Computed values

When Ni3Ge4 in C2/m, No. 12 is calculated with r2SCAN, the superconducting temperature at other mu star (0.10) is 0.78 K and the superconducting temperature at other mu star (0.16) is 0.12 K.
We ran r2SCAN on LaB2O4F in Pbca (remark: without LO-TO splitting) and found that its top optical phonon is 1583 cm-1.